First-principles data

| compound | symmetry | functional | result |
|---|---|---|---|
| orthorhombic CaPd₃Ga₅ | Cmcm, no. 63 | r2SCAN meta-GGA | Bader volume averaged over Ca sites 15.6 Å³; Bader volume averaged over Pd sites 23.0 Å³; Bader volume averaged over Ga sites 16.0 Å³ |
| triclinic C₂₈H₃₄N₄O₂ | P-1, no. 2 | r²SCAN+rVV10 | Bader volume averaged over C sites 9.5 Å³; Bader volume averaged over H sites 6.1 Å³; Bader volume averaged over O sites 16.9 Å³; Bader volume averaged over N sites 12.7 Å³ |
| monoclinic CdFe₂I₈ | C2/m, no. 12 | r²SCAN+U+rVV10 | Bader volume averaged over Cd sites 18.7 Å³; Bader volume averaged over Fe sites 14.1 Å³; Bader volume averaged over I sites 47.5 Å³ |
| orthorhombic Y₃MgIr₂PtZn₂ | Amm2, no. 38 | r2SCAN meta-GGA | Bader volume averaged over Y sites 15.0 Å³; Bader volume averaged over Mg sites 6.5 Å³; Bader volume averaged over Ir sites 31.2 Å³; Bader volume averaged over Pt sites 29.9 Å³; Bader volume averaged over Zn sites 16.1 Å³ |
| tetragonal CrMn₂GaC | P4/mmm, no. 123 | r2SCAN meta-GGA | Bader volume averaged over Cr sites 11.1 Å³; Bader volume averaged over Mn sites 11.2 Å³; Bader volume averaged over Ga sites 17.2 Å³; Bader volume averaged over C sites 10.1 Å³ |
| tetragonal NiRh₄Al₃ | P4/mmm, no. 123 | r2SCAN meta-GGA | Bader volume averaged over Ni sites 10.5 Å³; Bader volume averaged over Rh sites 19.7 Å³; Bader volume averaged over Al sites 5.0 Å³ |
| tetragonal Ta₂NiPd₉ | P4/mmm, no. 123 | r2SCAN meta-GGA | Bader volume averaged over Ta sites 12.8 Å³; Bader volume averaged over Ni sites 12.0 Å³; Bader volume averaged over Pd sites 15.7 Å³ |
| Mn6TaO12 | R-3 | r²SCAN+U | Bader volume averaged over Mn sites 8.1 Å³; Bader volume averaged over Ta sites 9.0 Å³; Bader volume averaged over O sites 12.0 Å³ |
| Pd2Sn | P63/mmc | r2SCAN meta-GGA | Bader volume averaged over Pd sites 17.0 Å³; Bader volume averaged over Sn sites 16.3 Å³ |
| monoclinic MnTa₂S₆ | C2/m, no. 12 | r²SCAN+rVV10 | Bader volume averaged over Mn sites 12.3 Å³; Bader volume averaged over Ta sites 11.9 Å³; Bader volume averaged over S sites 23.3 Å³ |
| triclinic C₁₆H₂₄Cl₂N₂O₄ | P-1, no. 2 | r²SCAN+rVV10 | Bader volume averaged over C sites 8.0 Å³; Bader volume averaged over H sites 5.5 Å³; Bader volume averaged over O sites 16.2 Å³; Bader volume averaged over N sites 10.1 Å³; Bader volume averaged over Cl sites 27.9 Å³ |
| MnGa2O4 | Fd-3m | r²SCAN+U | Bader volume averaged over Mn sites 11.9 Å³; Bader volume averaged over Ga sites 7.1 Å³; Bader volume averaged over O sites 12.4 Å³ |
| CuSi3P4 | Fmm2 | r2SCAN meta-GGA | Bader volume averaged over Cu sites 13.9 Å³; Bader volume averaged over Si sites 9.8 Å³; Bader volume averaged over P sites 25.0 Å³ |
| Mg3Ga2Sn2 | C2/m | r2SCAN meta-GGA | Bader volume averaged over Mg sites 7.6 Å³; Bader volume averaged over Ga sites 27.7 Å³; Bader volume averaged over Sn sites 42.1 Å³ |
| monoclinic Ca₃Pd₂Ga₄ | C2/m, no. 12 | r2SCAN meta-GGA | Bader volume averaged over Ca sites 14.6 Å³; Bader volume averaged over Pd sites 26.1 Å³; Bader volume averaged over Ga sites 24.5 Å³ |
| Ta2Co2In | P4/mbm | r2SCAN meta-GGA | Bader volume averaged over Ta sites 14.7 Å³; Bader volume averaged over Co sites 14.4 Å³; Bader volume averaged over In sites 18.4 Å³ |
| Rb3Dy3TeS8 | R-3m | r²SCAN+rVV10 | Bader volume averaged over Rb sites 27.8 Å³; Bader volume averaged over Dy sites 15.8 Å³; Bader volume averaged over Te sites 19.7 Å³; Bader volume averaged over S sites 32.5 Å³ |
| MnCr3P6Te2O24 | P1 | r²SCAN+U | Bader volume averaged over Mn sites 10.2 Å³; Bader volume averaged over Cr sites 7.7 Å³; Bader volume averaged over P sites 2.9 Å³; Bader volume averaged over Te sites 19.7 Å³; Bader volume averaged over O sites 15.0 Å³ |
| monoclinic Mn₂₁Ga₂C₆ | C2, no. 5 | r2SCAN meta-GGA | Bader volume averaged over Mn sites 10.9 Å³; Bader volume averaged over Ga sites 15.4 Å³; Bader volume averaged over C sites 10.3 Å³ |
| monoclinic Sr₈Mn₂PtN₈ | C2/m, no. 12 | r2SCAN meta-GGA | Bader volume averaged over Sr sites 18.7 Å³; Bader volume averaged over Mn sites 14.8 Å³; Bader volume averaged over Pt sites 35.9 Å³; Bader volume averaged over N sites 17.9 Å³ |
| orthorhombic MnCr₂SbO₈ | Cmmm, no. 65 | r²SCAN+U | Bader volume averaged over Mn sites 6.7 Å³; Bader volume averaged over Cr sites 7.2 Å³; Bader volume averaged over Sb sites 8.8 Å³; Bader volume averaged over O sites 11.4 Å³ |
| Ca2InGe | Amm2 | r2SCAN meta-GGA | Bader volume averaged over Ca sites 16.0 Å³; Bader volume averaged over In sites 40.0 Å³; Bader volume averaged over Ge sites 39.4 Å³ |
| orthorhombic Rb₃AsO₄ | Pnma, no. 62 | r2SCAN meta-GGA | Bader volume averaged over Rb sites 26.1 Å³; Bader volume averaged over As sites 7.9 Å³; Bader volume averaged over O sites 18.4 Å³ |
| CrF3 | R-3c | r²SCAN+U | Bader volume averaged over Cr sites 7.5 Å³; Bader volume averaged over F sites 13.0 Å³ |
| rhombohedral AgCu₃Se₃ | R-3, no. 148 | r2SCAN meta-GGA | Bader volume averaged over Ag sites 18.7 Å³; Bader volume averaged over Cu sites 13.0 Å³; Bader volume averaged over Se sites 25.2 Å³ |
| Ba2AlSe4 | P21/c | r²SCAN+rVV10 | Bader volume averaged over Ba sites 27.4 Å³; Bader volume averaged over Al sites 6.1 Å³; Bader volume averaged over Se sites 37.8 Å³ |
| monoclinic Na₂Au₃Si₂ | C2/m, no. 12 | r2SCAN meta-GGA | Bader volume averaged over Na sites 9.0 Å³; Bader volume averaged over Au sites 27.2 Å³; Bader volume averaged over Si sites 18.0 Å³ |
| monoclinic Sr₂AuZn₂ | C2/m, no. 12 | r2SCAN meta-GGA | Bader volume averaged over Sr sites 22.0 Å³; Bader volume averaged over Au sites 34.6 Å³; Bader volume averaged over Zn sites 29.6 Å³ |
| RbAgZrSe3 | P21/m | r²SCAN+rVV10 | Bader volume averaged over Rb sites 27.6 Å³; Bader volume averaged over Ag sites 19.6 Å³; Bader volume averaged over Zr sites 13.5 Å³; Bader volume averaged over Se sites 33.4 Å³ |
| cubic Li₂S | - | r2SCAN meta-GGA | Bader volume averaged over Li sites 3.5 Å³; Bader volume averaged over S sites 39.0 Å³ |
| monoclinic Ba₈SrGa₂ | C2/m, no. 12 | r2SCAN meta-GGA | Bader volume averaged over Ba sites 46.6 Å³; Bader volume averaged over Sr sites 77.5 Å³; Bader volume averaged over Ga sites 56.9 Å³ |
| cubic ScZrFeRu | F-43m, no. 216 | r2SCAN meta-GGA | Bader volume averaged over Sc sites 10.0 Å³; Bader volume averaged over Zr sites 13.7 Å³; Bader volume averaged over Fe sites 17.5 Å³; Bader volume averaged over Ru sites 23.1 Å³ |